| Crystal | Symmetry | System | Functional | Remark | Cell volume per atom [Å3/atom] |
|---|---|---|---|---|---|
| Sr3NiO4 | R-3c, no. 167 | - | PET-OMat-S (machine-learned potential) | - | 16.0 |
| TlCu2InCl6 | R-3, no. 148 | - | hybrid DFT (HSE06) | - | 28.6 |
| Zr3PdCu2Al3 | P-62m, no. 189 | - | hybrid DFT (HSE06) | - | 16.9 |
| CrCo2Ni2 | C2/m, no. 12 | - | DFT-PBEsol | doubtful | 10.4 |
| Cu3In | I4/mmm, no. 139 | - | DFT (r2SCAN) | - | 13.8 |
| Ba2IrO4 | I4/mmm | - | rMS-RPBEl | - | 15.7 |
| Al3BNP3 | Cm, no. 8 | at a pressure of 6 GPa | SOGGA | - | 14.6 |
| ZrVN2 | Pmma, no. 51 | - | DFT (r2SCAN) | - | 10.6 |